{"formula": "Pt/Ir/Ru(0001) at −1.5% strain, 300 °C, 10000 Pa", "xc": "VASP (RPBE)", "lowest exchange energy with the second layer [eV]": 0.56, "barrier of O + H [eV]": 0.98, "barrier of OH + H [eV]": 0.48, "log10 of the cleaning time in seconds": -2.93}